We ran PBEsol on Fe2IrRh3Pt3 (Cm) (biaxial ε∥ = +1%, (010) plane) (remark: not the ground state) and found that its largest Rh–ligand distance in the first coordination shell is 2.755 angstrom and its εzz (z normal to the (010) plane) is -1.136 %.